Simulation summary

The Be_Si defect in 4H-SiC (4H phase, 1×10²⁰ cm⁻³ defects on Si h sites, charge state -2, without free-carrier scattering, orientationally averaged) was studied in r²SCAN + T-matrix and Boltzmann transport (remark: this method missed its lab check on dopants that give free carriers; the defect's scattering is probably a little low; the change in the bonds probably reaches beyond the atoms calculated), where its lattice thermal conductivity at 300 K (free paths limited by boundaries to 20 nm) equals 28.2 W/(m K), its lattice thermal conductivity at 300 K (free paths limited by boundaries to 100 nm) equals 73.6 W/(m K) and its lattice thermal conductivity at 300 K (free paths limited by boundaries to 1000 nm) equals 174 W/(m K).